When cubic Cr1 Fe1 Ge1 Rh1 (F-43m) is calculated with PBEsol, the formation energy is -0.12 eV/atom.
When Co2PtFe4 (I4mm) is calculated with r2SCAN, the formation energy is -0.16 eV/atom.
We ran r2SCAN on monoclinic Cu1 Pt1 (C2/m) and found that its formation energy is -0.15 eV/atom.
When monoclinic C6H2Br4 (P2_1/c) is calculated with LDA, the formation energy is 0.00 eV/atom.